Calculated properties

rev-vdW-DF2 predicts that Mo<sub>3</sub>TiSe<sub>4</sub>Te<sub>4</sub> (Pm) has a minimum distance from Ti to its nearest neighbors of 2.518 Å and a d<sub>max</sub> from Ti to its first coordination shell of 2.785 Å. DFT (PBEsol) gives baddeleyite-type TiO2 (P21/c) a minimum distance from Ti to its nearest neighbors of 1.875 Å and a d<sub>max</sub> from Ti to its first coordination shell of 2.175 Å. DFT (PBE) gives TiSiC<sub>2</sub> (Cm) a minimum distance from Ti to its nearest neighbors of 1.982 Å and a d<sub>max</sub> from Ti to its first coordination shell of 2.081 Å. DFT (PBEsol) gives ordered Hf<sub>0.25</sub>Ti<sub>0.75</sub>O<sub>2</sub> (Cm) a minimum distance from Ti to its nearest neighbors of 1.761 Å and a d<sub>max</sub> from Ti to its first coordination shell of 2.178 Å. r2SCAN meta-GGA predicts that Ti<sub>2</sub>ThO<sub>6</sub> (C2/c) has a minimum distance from Ti to its nearest neighbors of 1.863 Å and a d<sub>max</sub> from Ti to its first coordination shell of 2.019 Å. DFT (PBEsol) predicts that ordered Zr<sub>0.5</sub>Ti<sub>0.5</sub>O<sub>2</sub> (Cm) has a minimum distance from Ti to its nearest neighbors of 1.774 Å and a d<sub>max</sub> from Ti to its first coordination shell of 2.188 Å. DFT (PBE) predicts that PtTi<sub>3</sub>Si<sub>4</sub> (P2<sub>1</sub>/m) has a minimum distance from Ti to its nearest neighbors of 2.504 Å and a d<sub>max</sub> from Ti to its first coordination shell of 2.885 Å. DFT (PBE) predicts that Ti<sub>3</sub>CN<sub>2</sub> (P2<sub>1</sub>/m) has a minimum distance from Ti to its nearest neighbors of 2.112 Å and a d<sub>max</sub> from Ti to its first coordination shell of 2.158 Å. DFT (PBEsol) gives Zr2TiN3 (P21/m) a minimum distance from Ti to its nearest neighbors of 2.138 Å and a d<sub>max</sub> from Ti to its first coordination shell of 2.205 Å. DFT (PBEsol) gives CrTi<sub>2</sub>N<sub>3</sub> (C2/m) a minimum distance from Ti to its nearest neighbors of 2.058 Å and a d<sub>max</sub> from Ti to its first coordination shell of 2.108 Å. DFT (PBEsol) gives ordered Zr<sub>0.25</sub>Ti<sub>0.75</sub>O<sub>2</sub> (Cm) a minimum distance from Ti to its nearest neighbors of 1.887 Å and a d<sub>max</sub> from Ti to its first coordination shell of 2.067 Å. DFT (PBEsol) gives Ti<sub>2</sub>SnO<sub>6</sub> (C2) a minimum distance from Ti to its nearest neighbors of 1.803 Å and a d<sub>max</sub> from Ti to its first coordination shell of 1.816 Å. DFT (PBEsol) predicts that SrTiO3 (P4mm) (at 6 GPa) (remark: doubtful) has a minimum distance from Ti to its nearest neighbors of 1.924 Å. DFT (PBEsol) gives ZrTi2N3 (P2/m) a minimum distance from Ti to its nearest neighbors of 2.105 Å and a d<sub>max</sub> from Ti to its first coordination shell of 2.204 Å. DFT (PBEsol) predicts that Sn<sub>2</sub>TiSi<sub>3</sub>O<sub>12</sub> (P2) has a minimum distance from Ti to its nearest neighbors of 1.796 Å and a d<sub>max</sub> from Ti to its first coordination shell of 1.806 Å. DFT (PBE) predicts that ordered Hf<sub>0.5</sub>Ti<sub>0.5</sub>O<sub>2</sub> (P2/c) has a minimum distance from Ti to its nearest neighbors of 1.899 Å and a d<sub>max</sub> from Ti to its first coordination shell of 2.096 Å. DFT (PBEsol) predicts that ordered Zr<sub>0.5</sub>Ti<sub>0.5</sub>N (P2/m) has a minimum distance from Ti to its nearest neighbors of 2.116 Å and a d<sub>max</sub> from Ti to its first coordination shell of 2.181 Å. DFT (PBE) gives TiNb2N3 (C2/m) a minimum distance from Ti to its nearest neighbors of 2.101 Å and a d<sub>max</sub> from Ti to its first coordination shell of 2.143 Å. DFT (PBE) gives TiSi<sub>2</sub>O<sub>6</sub> (C2) a minimum distance from Ti to its nearest neighbors of 1.813 Å and a d<sub>max</sub> from Ti to its first coordination shell of 1.816 Å. DFT (PBEsol) gives TiNiCo2Si2 (P21/c) a minimum distance from Ti to its nearest neighbors of 2.573 Å and a d<sub>max</sub> from Ti to its first coordination shell of 2.767 Å. DFT (PBE) gives V<sub>3</sub>Ti<sub>3</sub>C<sub>2</sub>N<sub>4</sub> (C2/m) a minimum distance from Ti to its nearest neighbors of 2.053 Å and a d<sub>max</sub> from Ti to its first coordination shell of 2.189 Å. DFT (PBE) predicts that TiLa<sub>2</sub>MgO<sub>6</sub> (P2<sub>1</sub>/c) has a minimum distance from Ti to its nearest neighbors of 1.974 Å and a d<sub>max</sub> from Ti to its first coordination shell of 1.990 Å. DFT (PBEsol) predicts that Ti<sub>3</sub>NbO<sub>8</sub> (P2/m) has a minimum distance from Ti to its nearest neighbors of 1.931 Å and a d<sub>max</sub> from Ti to its first coordination shell of 2.010 Å. DFT (PBEsol) predicts that VTi<sub>2</sub>HfO<sub>8</sub> (P2) has a minimum distance from Ti to its nearest neighbors of 1.860 Å and a d<sub>max</sub> from Ti to its first coordination shell of 2.119 Å.